Simulation summary

Formula	Case	Method	Result
vapor-phase conversion of PtF6 to Pt(CH3N(CH3)NH)F5 by protonolysis with (CH3)2NNH2 (byproduct HF)	-	ωB97X-D3(BJ)	length of the reacting Pt–F bond in the first reactant 1.82 Å; MBO(Pt–F) for the reacting bond in the first reactant 0.93; Hirshfeld charge q_Pt in reactant 1 1.05 e; reacting H-N bond distance in reactant 2 1.01 Å; Mayer bond order of the second reactant's reacting hydrogen–nitrogen bond 0.99
pre-reactive complex for gas-phase ligand exchange between PtF6 and Ga(CH3)3 to form Pt(CH3)F5 and Ga(CH3)2F	in the S = 1 spin state	ωB97X-D3(BJ)	Pt–F distance (bond broken in the reaction) 1.99 Å; platinum-fluorine bond order from Mayer analysis for the bond that the reaction breaks 0.46; Ga–C distance (bond broken in the reaction) 1.94 Å; gallium-carbon bond order from Mayer analysis for the bond that the reaction breaks 1.15; d(Pt–C) for the bond formed by the reaction 4.08 Å; MBO(Pt–C) for the bond formed during the reaction 0.00